When La₂IrAg (P4/mmm, #123) is calculated with DFT (PBEsol), the electronic density of states near the Fermi level (within about 0.2 eV) is 0.771 states/eV per atom, the mean magnitude of the group velocity on the Fermi surface is 5.533 10⁵ m/s, the Voigt–Reuss–Hill shear modulus is 23.45 GPa, the Hill-averaged Young's modulus is 64.43 GPa, the C11 is 119.1 GPa and the C12 is 59.73 GPa.

When V₂Pd (P4/nmm, #129) (external pressure of 6 GPa) is calculated with DFT-LDA, the electronic density of states near the Fermi level (within about 0.2 eV) is 0.829 states/eV per atom.

We ran DFT (PBEsol) on rock-salt LaO (Fm-3m) (+3% biaxial strain in the (001) plane) and found that its electronic density of states near the Fermi level (within about 0.2 eV) is 0.527 states/eV per atom, its mean magnitude of the group velocity on the Fermi surface is 6.741 10⁵ m/s, its directionally averaged bare plasma frequency is 6.484 eV, its intraband plasma energy for polarisation parallel to the basal plane is 6.416 eV, its Drude plasma frequency for light polarized along c is 6.617 eV and its direction-averaged ρλ is 8.843 10⁻¹⁶ Ω m².

We ran DFT (PBEsol) on AlNb₂B₆ (P6/mmm, #191) and found that its electronic density of states near the Fermi level (within about 0.2 eV) is 0.243 states/eV per atom.

We ran HSE06 hybrid DFT on Au2Pd3In (P-6m2) and found that its electronic density of states near the Fermi level (within about 0.2 eV) is 0.745 states/eV per atom.

We ran DFT-LDA on MgLaAuGe₂ (I4̄m2, #119) and found that its electronic density of states near the Fermi level (within about 0.2 eV) is 0.520 states/eV per atom.

We ran r2SCAN+D3(BJ) on BaLaTe₂ (R3̄m, #166) (+1% equibiaxial strain in (0001)) and found that its electronic density of states near the Fermi level (within about 0.2 eV) is 0.511 states/eV per atom, its mean magnitude of the group velocity on the Fermi surface is 5.225 10⁵ m/s, its energy difference ΔE with respect to the unstrained lattice is 1.320 meV per atom and its half-trace of the in-plane stress tensor (compression negative) is 0.562 GPa.

We ran DFT (PBEsol) on AuZn₅ (P6̄2m, #189) (-1.5% equibiaxial strain in (0001)) and found that its electronic density of states near the Fermi level (within about 0.2 eV) is 0.233 states/eV per atom, its energy difference ΔE with respect to the unstrained lattice is 4.093 meV per atom and its half-trace of the in-plane stress tensor (compression negative) is -2.297 GPa.

When PtAu (R3̄m, #166) is calculated with AM05, the electronic density of states near the Fermi level (within about 0.2 eV) is 0.601 states/eV per atom and the mean magnitude of the group velocity on the Fermi surface is 6.342 10⁵ m/s.

When WRh (Pmma, #51) (+1.2% equibiaxial strain in (010)) is calculated with r2SCAN meta-GGA, the electronic density of states near the Fermi level (within about 0.2 eV) is 0.723 states/eV per atom, the mean magnitude of the group velocity on the Fermi surface is 5.337 10⁵ m/s, the energy difference ΔE with respect to the unstrained lattice is 8.582 meV per atom and the half-trace of the in-plane stress tensor (compression negative) is 7.832 GPa.

We ran rVV10 on PtSnTe₃S (P3m1, #156) (+0.5% uniaxial deformation along [112̄0]) and found that its electronic density of states near the Fermi level (within about 0.2 eV) is 0.519 states/eV per atom, its energy difference ΔE with respect to the unstrained lattice is 0.081 meV per atom and its uniaxial stress (tension positive) is 0.235 GPa.

We ran MGGAC on CaLaCu₂As₂ (P3̄m1, #164) (remark: doubtful: the average over energy may be far from the value at the Fermi level itself, and can even change the other way) and found that its electronic density of states near the Fermi level (within about 0.2 eV) is 0.308 states/eV per atom.

We ran r2SCAN meta-GGA on TaV₃N₄ (Cmm2, #35) and found that its electronic density of states near the Fermi level (within about 0.2 eV) is 0.090 states/eV per atom.

When HfNi4Au (F-43m) is calculated with DFT (PBEsol), the electronic density of states near the Fermi level (within about 0.2 eV) is 0.638 states/eV per atom, the Voigt–Reuss–Hill shear modulus is 100.7 GPa, the Hill-averaged Young's modulus is 261.5 GPa, the C11 is 334.2 GPa, the C12 is 156.8 GPa and the C44 is 109.7 GPa.

We ran r2SCAN meta-GGA on LaCu₃Ge (Cm, #8) and found that its electronic density of states near the Fermi level (within about 0.2 eV) is 0.547 states/eV per atom.

When TaMo₅ (Cmmm, #65) is calculated with WC, the electronic density of states near the Fermi level (within about 0.2 eV) is 0.523 states/eV per atom.